Computed values

According to DD-r2SCAN, Ta on Ga's site in CuAu-I ordered InGaAs2 (space group P-4m2) (an ordered alloy, in its lowest form at each charge) (remark: not checked against measurements) has a relaxation volume in charge state +2 with the Fermi level at the valence band maximum of 12.0 Å3, a trace of the relaxation volume tensor for q = +2, EF at the CBM of 43.9 Å3, a rate of change of the formation energy with equibiaxial tensile strain in (001), charge +2, Fermi level at the top of the valence band of -129 meV/% and a change in formation energy per unit tensile strain under uniaxial stress along [100] of the tetragonal cell, charge state +2, Fermi level at the valence band maximum of -63 meV/%.
At the HSE06 level, the complex formed by nitrogen incorporated on the carbon sublattice and arsenic incorporated on the silicon sublattice in 4H-SiC (global-minimum configuration found for each charge state) (remark: the pair may not be bound; not checked against measurements) shows a relaxation volume in charge state +2 with the Fermi level at the valence band maximum of -0.3 Å3, a trace of the relaxation volume tensor for q = +2, EF at the CBM of 0.4 Å3, a rate of change of the formation energy with equibiaxial tensile strain in (001), charge +2, Fermi level at the top of the valence band of -66 meV/%, a dE_f/dε for uniaxial stress ∥ [100] (ε > 0 in tension, q = +2, EF = E_VBM, min. over orientations) of -27 meV/% and an upper limit over orientations of the formation energy vs. tensile strain slope, uniaxial stress along [100], charge +2, Fermi energy at the valence band edge of -23 meV/%.
According to PBEsol, interstitial H in ZrSiO4 (space group I41/amd) (in the lowest form on its migration path) (remark: not checked against measurements) has a relaxation volume in charge state -1 with the Fermi level at the valence band maximum of 3.0 Å3 and a trace of the relaxation volume tensor for q = -1, EF at the CBM of -1.2 Å3.
According to DD-r2SCAN, the complex formed by scandium incorporated on the hafnium sublattice and magnesium incorporated on the hafnium sublattice in monoclinic HfO2 (global-minimum configuration found for each charge state) (remark: not checked against measurements) has a relaxation volume in charge state -1 with the Fermi level at the valence band maximum of 1.1 Å3, a trace of the relaxation volume tensor for q = -1, EF at the CBM of -0.1 Å3, a rate of change of the formation energy with equibiaxial tensile strain in (001), charge -1, Fermi level at the top of the valence band of -6 meV/% and a dE_f/dε (uniaxial stress ∥ [100], tensile ε > 0, q = -1, EF = E_VBM) of -80 meV/%.
At the DD-r2SCAN level, the complex formed by a vacancy on the nitrogen sublattice and iron incorporated on the gallium sublattice in wurtzite GaN (global-minimum configuration found for each charge state) (remark: not checked against measurements) shows a relaxation volume in charge state +1 with the Fermi level at the valence band maximum of -0.5 Å3, a trace of the relaxation volume tensor for q = +1, EF at the CBM of 5.5 Å3, a rate of change of the formation energy with equibiaxial tensile strain in (001), charge +1, Fermi level at the top of the valence band of -25 meV/%, a dE_f/dε for uniaxial stress ∥ [100] (ε > 0 in tension, q = +1, EF = E_VBM, min. over orientations) of -11 meV/% and an upper limit over orientations of the formation energy vs. tensile strain slope, uniaxial stress along [100], charge +1, Fermi energy at the valence band edge of -3 meV/%.
According to r2SCAN, interstitial Ar in zinc-blende GaAs (space group F-43m) (in the lowest form on its migration path) (remark: this method missed its lab check) has a defect relaxation volume for q = 0 of 28.8 Å3.
At the HSE06 level, the complex formed by interstitial fluorine and sulfur incorporated on the oxygen sublattice in alpha-quartz SiO2 (space group No. 154) (global-minimum configuration found for each charge state) (remark: not checked against measurements) shows a relaxation volume in charge state -1 with the Fermi level at the valence band maximum of 42.1 Å3, a trace of the relaxation volume tensor for q = -1, EF at the CBM of 25.3 Å3, a rate of change of the formation energy with equibiaxial tensile strain in (001), charge -1, Fermi level at the top of the valence band of -161 meV/%, a dE_f/dε for uniaxial stress ∥ [100] (ε > 0 in tension, q = -1, EF = E_VBM, min. over orientations) of -106 meV/% and an upper limit over orientations of the formation energy vs. tensile strain slope, uniaxial stress along [100], charge -1, Fermi energy at the valence band edge of -46 meV/%.
According to r2SCAN, the complex formed by titanium incorporated on the aluminum sublattice and oxygen incorporated on the nitrogen sublattice in w-AlN (global-minimum configuration found for each charge state) (remark: not checked against measurements) has a relaxation volume in charge state +1 with the Fermi level at the valence band maximum of 3.6 Å3, a trace of the relaxation volume tensor for q = +1, EF at the CBM of 10.3 Å3, a rate of change of the formation energy with equibiaxial tensile strain in (001), charge +1, Fermi level at the top of the valence band of -40 meV/%, a dE_f/dε for uniaxial stress ∥ [100] (ε > 0 in tension, q = +1, EF = E_VBM, min. over orientations) of -19 meV/% and an upper limit over orientations of the formation energy vs. tensile strain slope, uniaxial stress along [100], charge +1, Fermi energy at the valence band edge of -5 meV/%.
At the DD-r2SCAN level, the complex formed by chlorine incorporated on the oxygen sublattice and carbon incorporated on the aluminum sublattice in sapphire (Al2O3) (global-minimum configuration found for each charge state) (remark: not checked against measurements) shows a defect relaxation volume for q = 0 of 11.5 Å3, a dE_f/dε for biaxial strain in the (001) plane, tension positive, q = 0 of -328 meV/%, a rate of change of the formation energy with uniaxial-stress tensile strain along [100], q = 0, lowest value over orientations of -159 meV/% and a strain derivative of the defect formation energy for uniaxial stress along [100] (tensile strain positive), charge state 0, maximum over defect orientations of -71 meV/%.
At the DD-r2SCAN level, the complex formed by tin incorporated on the gallium sublattice and calcium incorporated on the gallium sublattice in monoclinic Ga2O3 (global-minimum configuration found for each charge state) (remark: not checked against measurements) shows a relaxation volume in charge state +1 with the Fermi level at the valence band maximum of 18.9 Å3 and a trace of the relaxation volume tensor for q = +1, EF at the CBM of 26.0 Å3.
According to DD-r2SCAN, the complex formed by interstitial carbon and a substitutional gold atom in Si-I (global-minimum configuration found for each charge state) (remark: the spin is unsure) has a defect relaxation volume for q = 0 of 6.9 Å3, a (dE_f/dε_∥)_min over orientations, (001) biaxial strain, tension positive, q = 0 of -135 meV/%, a maximum dE_f/dε over defect orientations for biaxial tensile strain in the (001) plane, charge state 0 of 108 meV/%, a rate of change of the formation energy with uniaxial-stress tensile strain along [110], q = 0, lowest value over orientations of -109 meV/% and a strain derivative of the defect formation energy for uniaxial stress along [110] (tensile strain positive), charge state 0, maximum over defect orientations of 101 meV/%.
At the HSE06 level, the complex formed by a native carbon interstitial and a substitutional boron atom in cubic diamond (C) (global-minimum configuration found for each charge state) (remark: the spin is unsure) shows a relaxation volume in charge state -1 with the Fermi level at the valence band maximum of 12.4 Å3, a trace of the relaxation volume tensor for q = -1, EF at the CBM of 11.5 Å3, a minimum dE_f/dε over defect orientations for biaxial tensile strain in the (001) plane, q = -1, EF at the VBM of -821 meV/%, an upper bound over defect orientations of the formation energy change per unit tensile biaxial strain in the (001) plane, charge -1, Fermi level at VBM of -274 meV/%, a dE_f/dε for uniaxial stress ∥ [110] (ε > 0 in tension, q = -1, EF = E_VBM, min. over orientations) of -421 meV/% and an upper limit over orientations of the formation energy vs. tensile strain slope, uniaxial stress along [110], charge -1, Fermi energy at the valence band edge of -133 meV/%.
At the HSEsol level, the complex formed by a vacancy on the lanthanum sublattice and silicon incorporated on the aluminum sublattice in rhombohedral LaAlO3 (space group No. 167) (global-minimum configuration found for each charge state) (remark: rough, as the host's stress is far from linear; not checked against measurements) shows a relaxation volume in charge state -2 with the Fermi level at the valence band maximum of -6.5 Å3, a trace of the relaxation volume tensor for q = -2, EF at the CBM of -2.9 Å3, a rate of change of the formation energy with equibiaxial tensile strain in (001), charge -2, Fermi level at the top of the valence band of 206 meV/% and a dE_f/dε (uniaxial stress ∥ [100], tensile ε > 0, q = -2, EF = E_VBM) of 38 meV/%.